Relaxed structures from a DFT study of interstitial O near the interface of Al2O3 on Al0.25Ga0.75N(0001)

They can include metastable forms and reference structures, such as a clean host or a free molecule. Learned potentials proposed many of the starting structures, and made any amorphous part.

A periodic cell (Al142Ga112H8N150O159), relaxed in HSE06:
571
Lattice="11.037 11.47 0 -11.92 11.47 0 -0.3357 -0.4538 23.5157" pbc="T T T"
N -8.43 12.355 0.006
N 3.046 12.359 0.018
N -6.338 14.649 0.015
N 5.131 14.65 0.046
N 2.528 4.005 0.103
N -0.541 4.8 0.087
N -3.641 5.496 0.071
N 0.799 10.098 0.064
N 8.274 13.87 0.146
N 2.085 15.47 0.123
N -0.972 16.266 0.12
N -4.079 16.967 0.068
N 0.356 21.557 0.052
N 0.35 1.684 0.186
N 4.713 6.303 0.182
N -4.559 8.593 0.188
N 6.918 8.599 0.185
N -7.531 9.327 0.249
N -0.088 13.156 0.206
N -3.197 13.869 0.154
N 4.267 17.76 0.206
N 1.734 7.099 0.257
N -1.44 7.848 0.326
N 3.945 9.336 0.251
N -2.366 10.924 0.33
N 9.106 10.923 0.32
N -5.382 11.632 0.308
N 6.089 11.637 0.321
N 1.291 18.55 0.281
N -1.884 19.316 0.326
Ga -1.012 3.015 0.728
Ga -8.917 10.617 0.741
Al -6.74 12.931 0.702
Al 4.728 12.931 0.729
Ga -9.741 13.652 0.694
Ga 1.738 13.651 0.727
Ga -4.571 15.191 0.683
Ga 6.902 15.19 0.687
Ga -7.587 15.945 0.725
Ga 1.207 5.275 0.755
Ga -1.911 6.003 0.802
Ga -4.943 6.765 0.782
Al 3.485 7.579 0.836
Ga 0.352 8.36 0.849
Ga 2.563 10.628 0.76
Ga -0.525 11.343 0.81
Ga -1.447 14.478 0.755
Ga 3.875 15.934 0.769
Ga 0.778 16.725 0.808
Ga -2.352 17.472 0.809
Ga -5.384 18.239 0.774
Al 3.043 19.042 0.845
Ga -0.09 19.819 0.848
Ga -0.971 22.805 0.784
Ga -2.814 9.095 0.9
Ga 8.662 9.095 0.897
Al -5.814 9.837 0.857
Al 5.661 9.84 0.861
Al -3.639 12.19 0.882
Al 7.837 12.191 0.878
N -6.74 12.869 2.643
N -0.976 2.981 2.681
N 4.342 4.507 2.672
N 1.215 5.334 2.7
N -4.961 6.8 2.738
N 6.522 6.804 2.73
N 3.395 7.564 2.724
N -5.821 9.894 2.743
N 5.655 9.894 2.747
N -8.935 10.658 2.701
N 2.546 10.672 2.721
N 10.938 11.362 2.724
N 4.724 12.866 2.675
N -9.772 13.649 2.682
N 1.706 13.641 2.703
N -1.411 14.442 2.708
N -4.526 15.197 2.683
N 6.951 15.198 2.689
N 3.869 15.96 2.729
N 2.952 19.026 2.731
N -1.871 6.015 2.759
N 0.386 8.317 2.789
N -2.759 9.092 2.816
N 8.72 9.092 2.814
N -0.537 11.375 2.753
N -3.684 12.154 2.761
N 7.796 12.156 2.758
N 0.793 16.772 2.761
N -2.314 17.484 2.763
N -0.054 19.774 2.789
Ga 2.559 4.041 3.22
Ga 0.332 1.691 3.291
Ga 4.753 6.29 3.343
Ga -7.612 9.361 3.334
Ga 3.863 9.368 3.344
Al -5.423 11.656 3.335
Al 6.057 11.655 3.337
Al -8.463 12.391 3.268
Al 2.996 12.403 3.337
Ga -6.288 14.669 3.307
Ga 5.193 14.664 3.32
Ga 2.103 15.446 3.346
Ga -0.528 4.752 3.368
Ga -3.649 5.504 3.356
Al 1.675 7.054 3.363
Ga -1.414 7.807 3.38
Ga -4.53 8.58 3.405
Ga 6.948 8.581 3.403
Ga 0.803 10.121 3.397
Ga -2.321 10.89 3.393
Ga 9.156 10.89 3.389
Ga -0.082 13.17 3.355
Ga -3.192 13.948 3.353
Ga 8.289 13.949 3.352
Ga -0.976 16.218 3.381
Ga -4.095 16.974 3.354
Ga 4.308 17.752 3.352
Al 1.236 18.514 3.374
Ga -1.857 19.276 3.381
Ga 0.358 21.584 3.381
N 2.558 4.04 5.129
N 6.079 11.65 5.239
N -5.417 11.656 5.242
N -8.521 12.419 5.175
N 0.34 1.722 5.256
N -2.679 2.475 5.314
N -0.539 4.699 5.334
N -3.662 5.542 5.311
N -6.682 6.308 5.31
N 4.793 6.319 5.301
N 1.661 7.04 5.265
N -1.443 7.834 5.332
N -7.614 9.362 5.281
N 3.836 9.389 5.296
N -10.699 10.117 5.325
N 0.821 10.13 5.343
N -2.314 10.839 5.347
N 9.172 10.844 5.343
N 2.96 12.369 5.255
N -0.134 13.193 5.314
N -3.146 13.947 5.313
N -6.287 14.689 5.271
N 5.208 14.682 5.28
N 2.101 15.446 5.299
N -0.997 16.175 5.341
N -4.115 17.012 5.309
N 1.22 18.505 5.275
N -1.892 19.303 5.332
N -4.489 8.56 5.356
N 6.986 8.564 5.353
Al 2.112 2.26 5.521
Al -0.944 2.946 5.944
Ga -4.055 3.73 5.914
Ga 4.296 4.509 5.876
Ga 1.244 5.242 5.936
Ga -1.864 6.018 5.919
Al -4.945 6.802 5.908
Al 6.525 6.806 5.906
Ga -8.049 7.572 5.914
Ga 3.426 7.582 5.91
Ga 0.348 8.326 5.934
Al -2.743 9.082 5.93
Al 8.732 9.085 5.926
Ga -5.843 9.868 5.913
Ga 5.629 9.869 5.91
Ga -8.934 10.647 5.923
Al 2.548 10.632 5.922
Ga -3.645 12.151 5.922
Ga 7.843 12.152 5.923
Ga -6.769 12.913 5.898
Ga 4.733 12.898 5.898
Ga 1.651 13.662 5.944
Al -1.423 14.427 5.945
Ga -4.517 15.204 5.915
Ga 3.88 15.971 5.889
Ga 0.778 16.721 5.949
Ga -2.323 17.492 5.92
Ga -0.104 19.79 5.938
Ga -0.091 -0.066 5.959
Ga -0.536 11.39 5.961
O 2.212 2.78 7.18
N 4.277 4.516 7.833
N -4.942 6.803 7.798
N 6.534 6.807 7.795
N -2.725 9.095 7.827
N 8.744 9.085 7.823
N 2.564 10.609 7.824
N 3.829 15.96 7.831
N -0.084 -0.075 7.924
N -0.966 2.883 7.867
N -4.038 3.698 7.869
N 1.254 5.247 7.932
N -1.853 6.002 7.863
N -8.045 7.607 7.868
N 3.431 7.627 7.866
N 0.346 8.322 7.884
N -5.897 9.873 7.864
N 5.583 9.876 7.859
N -8.912 10.578 7.878
N -0.504 11.421 7.919
N -3.643 12.174 7.883
N 7.839 12.173 7.885
N -6.789 12.908 7.859
N 4.717 12.914 7.851
N 1.613 13.697 7.922
N -1.427 14.374 7.857
N -4.494 15.164 7.87
N 0.807 16.692 7.926
N -2.307 17.475 7.863
N -0.097 19.78 7.889
N 2.012 2.078 8.427
Ga -6.716 6.289 8.414
Ga 4.76 6.305 8.416
Ga -4.516 8.615 8.438
Ga 6.954 8.613 8.436
Ga -6.309 14.707 8.445
Ga 5.187 14.702 8.437
Al -2.732 2.448 8.46
Al 2.58 3.997 8.512
Ga -0.556 4.71 8.509
Ga -3.631 5.52 8.466
Ga 1.677 7.062 8.51
Ga -1.418 7.788 8.503
Al -7.615 9.35 8.483
Al 3.854 9.38 8.466
Ga 0.806 10.098 8.533
Ga -2.287 10.884 8.497
Ga 9.172 10.863 8.501
Ga -5.422 11.662 8.504
Ga 6.055 11.661 8.5
Ga 2.952 12.392 8.507
Al -0.115 13.16 8.54
Al -3.178 13.918 8.458
Al 2.13 15.438 8.477
Ga -1.016 16.185 8.504
Ga -4.086 16.988 8.466
Ga 1.236 18.517 8.508
Ga -1.868 19.255 8.505
Ga -10.684 10.084 8.559
Ga -8.469 12.297 8.637
Al 0.221 1.62 8.669
N -2.701 2.469 10.346
N -6.705 6.272 10.335
N 4.774 6.287 10.339
N -3.145 13.94 10.342
N 2.668 4.019 10.441
N -3.664 5.535 10.416
N -4.54 8.697 10.373
N 6.936 8.698 10.372
N -7.624 9.401 10.38
N 3.853 9.416 10.365
N -2.262 10.882 10.444
N -6.321 14.738 10.386
N 5.164 14.738 10.374
N 2.211 15.448 10.39
N -4.111 17.004 10.417
N -0.598 4.691 10.484
N 1.693 7.04 10.487
N -1.415 7.758 10.452
N -10.634 10.037 10.527
N 0.85 10.048 10.5
N 9.209 10.873 10.451
N -5.456 11.674 10.468
N 6.019 11.675 10.463
N 2.926 12.362 10.478
N -0.139 13.153 10.493
N -1.046 16.167 10.476
N 1.252 18.492 10.483
N -1.861 19.224 10.454
N 0.267 1.652 10.592
N -8.529 12.329 10.586
Ga -4.074 3.715 10.917
Ga 1.236 5.213 10.91
Ga -4.517 15.184 10.92
Ga 0.791 16.665 10.892
Al 4.393 4.575 11.007
Ga -4.971 6.864 10.959
Ga 6.505 6.869 10.961
Ga -7.981 7.584 10.976
Ga 3.496 7.6 10.975
Ga -2.729 9.105 10.998
Ga 8.743 9.099 11.004
Al -5.884 9.905 10.994
Al 5.592 9.907 10.987
Ga 4.682 12.982 11.024
Al -1.464 14.402 11.041
Al 3.943 16.027 10.985
Ga 2.088 2.242 11.066
Al -1.034 2.936 11.082
Ga 0.339 8.261 11.147
Al 2.553 10.602 11.108
Ga -3.634 12.156 11.055
Ga 7.839 12.155 11.058
Ga -6.779 12.984 11.073
Ga 1.643 13.698 11.063
Ga -1.937 6.008 11.173
Al -8.928 10.572 11.162
Ga -11.995 11.267 11.231
Ga -0.5 11.288 11.18
Ga -2.385 17.477 11.172
Ga -0.106 19.714 11.152
H -3.597 12.186 12.595
H 7.88 12.184 12.597
O 1.136 4.999 12.737
O -4.871 7.348 12.723
O 6.605 7.351 12.725
O -6.148 9.904 12.735
O 5.332 9.906 12.728
O 0.715 16.454 12.723
O -7.596 7.471 12.778
O 3.879 7.479 12.779
O -2.404 8.96 12.821
O 4.3 13.49 12.844
O -4.58 14.838 12.756
O 6.895 14.839 12.751
O -7.163 16.243 12.769
O 4.295 16.226 12.751
O -2.846 20.425 12.826
O -1.084 2.993 12.899
O 2.592 10.789 12.906
O -7.166 13.503 12.879
O -1.512 14.445 12.869
O 1.884 2.442 13.005
O -2.471 6.112 13.01
O -8.896 10.743 12.956
O -0.239 10.731 12.988
O 1.439 13.894 12.988
O -2.916 17.582 13.009
O -0.687 22.18 13.022
O 0.234 7.881 13.053
O -0.204 19.335 13.054
Al -3.313 7.648 13.558
Al -6.22 14.867 13.644
Al 5.253 14.85 13.626
Al -3.76 19.116 13.56
Al 0.516 3.559 13.676
Al -6.149 8.285 13.697
Al 5.326 8.293 13.695
Al 0.074 15.023 13.666
Al -2.732 2.854 13.77
Al 3.994 6.042 13.809
Al 0.83 6.38 13.798
Al 4.166 10.734 13.832
Al -3.159 14.32 13.752
Al 3.558 17.502 13.801
Al 0.399 17.835 13.789
Al -0.899 9.2 13.942
Al -7.309 10.721 13.853
Al -8.591 13.642 14
Al 2.889 13.627 13.981
Al -1.344 20.649 13.963
Al -10.334 11.138 14.214
Al 1.142 11.155 14.188
O -0.369 5.375 14.622
O 8.255 12.745 14.628
O -3.225 12.75 14.624
O -0.807 16.827 14.602
O 2.408 6.174 14.659
O 1.974 17.632 14.652
Al -2.148 5.709 14.803
O -4.505 8.558 14.755
O 6.972 8.561 14.756
O -6.368 11.86 14.826
O 5.107 11.87 14.814
O 3.718 14.991 14.847
Al -2.586 17.175 14.796
O -6.365 6.77 14.914
O 5.108 6.784 14.919
O -7.22 9.291 14.879
O 4.247 9.307 14.868
O -7.767 15.013 14.861
O -1.891 7.604 14.994
O -8.811 12.164 15.008
O 2.664 12.154 14.991
O -2.32 19.072 14.992
O 0.45 0.793 15.081
O -2.451 3.959 15.068
O 0.75 9.653 15.125
O -1.995 10.196 15.113
O 9.481 10.191 15.127
O 0.003 12.271 15.065
O -5.222 14.383 15.095
O 6.265 14.379 15.08
O -2.891 15.425 15.054
O 0.307 21.104 15.141
Al -1.748 11.918 15.261
Al 9.733 11.913 15.265
O 0.836 3.354 15.411
Al 6.609 12.549 15.435
Al -4.869 12.553 15.439
O 0.404 14.822 15.4
O -3.953 5.851 15.542
O -4.394 17.322 15.533
Al -3.462 9.539 15.838
Al 8.01 9.54 15.844
Al -4.963 7.238 16.01
Al 6.514 7.239 16.01
Al -3.974 4.138 16.19
Al -4.412 15.61 16.189
Al -0.123 4.743 16.339
Al -0.559 16.21 16.329
Al 2.355 6.346 16.43
O -4.195 11.009 16.407
O 7.271 11.007 16.408
Al -7.4 12.222 16.361
Al 4.077 12.22 16.352
Al 1.92 17.811 16.423
Al 0.551 1.93 16.564
Al -7.445 9.021 16.567
Al 4.03 9.027 16.556
Al 0.111 13.401 16.557
Al -7.56 15.331 16.602
Al 3.914 15.323 16.59
O -8.959 8.091 16.741
O 2.512 8.1 16.732
O -1.167 1.287 16.784
O -1.733 5.694 16.833
Al 0.989 9.113 16.774
O -1.605 12.755 16.781
O -2.171 17.162 16.824
Al 0.549 20.564 16.785
O 0.746 6.13 16.896
Al -1.836 7.473 16.915
O 0.304 17.607 16.872
Al -2.275 18.941 16.913
O -3.491 8.177 16.985
O -5.761 12.799 17.04
O 5.714 12.804 17.032
O -3.932 19.641 16.982
O -8.095 13.735 17.146
O 3.377 13.729 17.134
O -6.164 7.937 17.227
O 5.31 7.947 17.224
O -5.982 15.891 17.242
O 5.491 15.878 17.234
O 3.275 5.117 17.301
O -0.671 8.775 17.303
O -7.522 10.655 17.302
O 3.952 10.659 17.297
O 2.831 16.576 17.291
O -1.113 20.24 17.311
O -0.209 3.413 17.563
O -0.645 14.882 17.554
O -2.989 3.703 17.677
O -3.423 15.173 17.672
Al -4.748 11.75 17.93
Al 6.722 11.755 17.929
Al -1.868 2.385 17.957
O -10.413 12.8 18.01
O 1.069 12.8 18
Al -2.305 13.854 17.954
O -9.912 9.8 18.366
O 1.564 9.808 18.362
Al -2.402 5.246 18.566
O -3.427 12.572 18.648
O 8.045 12.573 18.648
Al -2.836 16.715 18.562
Al -8.649 13.705 18.825
Al 2.818 13.704 18.811
O -1.753 7.116 18.869
Al -6.411 7.58 18.949
Al 5.063 7.588 18.947
O -2.195 18.585 18.87
Al -1.198 9.213 18.977
Al -1.645 20.674 18.983
O -5.573 10.701 19.087
O 5.898 10.706 19.085
Al -10.402 11.381 19.102
Al 1.079 11.388 19.102
Al -6.028 16.021 19.064
Al 5.443 16.014 19.054
O 2.107 3.592 19.223
Al 2.924 5.224 19.243
O -2.794 10.019 19.221
O 8.679 10.018 19.217
Al -7.392 10.566 19.213
Al 4.079 10.572 19.212
O -0.633 10.926 19.184
O 1.66 15.061 19.218
Al 2.484 16.687 19.247
O -1.077 22.388 19.187
Al 0.277 3.355 19.337
O 4.648 5.926 19.314
O -7.736 8.728 19.264
O 3.737 8.736 19.262
Al -0.167 14.835 19.338
O 4.204 17.388 19.305
O 1.684 6.568 19.365
O 1.242 18.031 19.36
O -0.928 2.059 19.485
O -0.844 4.838 19.515
Al 1.941 8.371 19.527
O -8.521 11.991 19.471
O 2.951 11.997 19.47
O -1.366 13.534 19.484
O -7.131 14.666 19.535
O 4.336 14.665 19.531
O -1.275 16.313 19.499
Al 1.504 19.833 19.528
O -3.959 5.124 19.577
Al -2.075 11.863 19.568
Al 9.4 11.858 19.563
O -4.387 16.591 19.579
Al -0.185 6.577 19.693
Al -4.369 9.602 19.728
Al 7.102 9.605 19.723
Al -0.626 18.042 19.697
O -4.988 8.013 19.814
O 6.491 8.014 19.806
O 0.117 8.433 19.956
O -0.323 19.896 19.962
O -10.337 11.118 21.015
O 1.138 11.128 21.02
O 0.539 3.522 21.214
O 3.041 5.041 21.168
O -7.496 10.525 21.187
O 3.977 10.535 21.189
O -5.204 13.473 21.213
O 6.255 13.464 21.221
O 0.1 14.998 21.222
O 2.598 16.507 21.177
O -9.431 8.584 21.344
O 2.043 8.594 21.346
O -2.633 11.997 21.293
O 8.836 11.996 21.287
O -8.52 13.668 21.417
O 2.956 13.672 21.431
Al -6.693 14.324 21.415
Al 4.772 14.323 21.419
O 5.342 16.144 21.424
O -6.128 16.152 21.413
O -2.564 3.762 21.468
Al -3.9 5.043 21.517
O -0.669 6.293 21.454
O -4.247 9.672 21.499
O 7.22 9.677 21.493
Al -8.739 11.84 21.536
O -2.989 15.237 21.481
Al -4.333 16.516 21.515
O -1.113 17.755 21.46
O -3.467 6.839 21.609
O -6.66 7.552 21.599
O 4.816 7.569 21.591
O -1.46 9.197 21.625
Al 0.47 9.523 21.63
Al 2.735 11.846 21.55
O -3.912 18.314 21.608
O -1.91 20.664 21.617
Al 0.029 20.982 21.62
Al 2.235 3.554 21.731
Al -0.903 4.466 21.681
Al -1.333 15.934 21.719
Al 4.466 5.821 21.83
Al -4.859 7.989 21.759
Al 6.616 7.995 21.755
Al -3.592 13.508 21.773
Al 7.872 13.505 21.766
Al 1.792 15.025 21.754
Al -7.81 8.917 21.898
Al 3.665 8.93 21.901
Al 4.021 17.278 21.855
Al -1.857 7.46 22.015
Al -2.736 10.394 22.026
Al 8.734 10.392 22.017
Al -2.301 18.928 22.014
H 0.005 1.21 22.682
H -0.43 12.68 22.703
H 1.373 6.692 22.755
H -5.679 11.149 22.8
H 5.781 11.164 22.812
H 0.925 18.118 22.778
